With rev-vdW-DF2, we obtain for the cyclic adsorbate cyclo[C(CH2CH3)(O)CHCHCHCH] on an Ir(211) slab (remark: this method missed its lab check) an energy of formation from CH4(g), H2O(g) and H2(g) of 4.80 eV.
With HSE, we obtain for an O vacancy near the interface of a SiO2 layer on top of Si3N4 (d = 4.1 Å from interface 2 into a-SiO2, local coordination 2 × Si, E_F = E_V (a-Si3N4), μ ref. O2 molecule) (remark: one site in one model; includes a wider rearrangement of the stack; not converged with the cell's size; not checked against measurements) a formation energy of the -2 charge state of 10.56 eV.
Calculations on W(OH)F4 adsorbed on Si-terminated tetragonal WSi2(112) with rev-vdW-DF2 (remark: this method missed its lab check; some starts fell apart, so it may be short-lived) yield a ΔE_form (ref. W(s), HF(g), H2O(g), H2(g)) of -3.44 eV.
Calculations on SiHOH* on Mo(110) with r²SCAN+rVV10//rev-vdW-DF2 (remark: the same calculation in rev-vdW-DF2 missed its lab check) yield an energy of formation from H2O(g), SiH4(g) and H2(g) of -2.83 eV.
With r²SCAN+rVV10//rev-vdW-DF2, we obtain for atomic O adsorbed on Ru(0001) precovered with 2.9 C2H5 per nm² (1.02 nm² cell) (remark: the same calculation in rev-vdW-DF2 missed its lab check on clean surfaces; the search may have missed a lower arrangement of the layer) a formation energy relative to H2O(g) and H2(g) of -0.65 eV and a change in adsorption energy relative to the clean surface (positive = weaker binding) of 0.07 eV.
Calculations on CHCHCHCHCH adsorbed on RhAl(110) exposing both Al and Rh atoms with optB88-vdW//rev-vdW-DF2 (remark: the same calculation in rev-vdW-DF2 missed its lab check) yield a formation energy relative to CH4(g) and H2(g) of 5.88 eV.
With rev-vdW-DF2, we obtain for PH* on Co(0001) (remark: this method missed its lab check) a formation energy relative to PH3(g) and H2(g) of -1.51 eV.
With HSE, we obtain for N_O in amorphous In-Ga-Zn-O (In:Ga:Zn = 3:1:2) (O site coordinated by two Zn (1.93, 2.22 Å) and two In (2.17, 2.26 Å) in the pristine host, Fermi level at CBM, relative to ½N2 and ½O2) (remark: a learned potential made the glass; not checked against measurements, and a related check on crystals missed; a single hole may be bound too weakly; one site in one model) an energy required to form the defect in charge state 0 of 4.79 eV.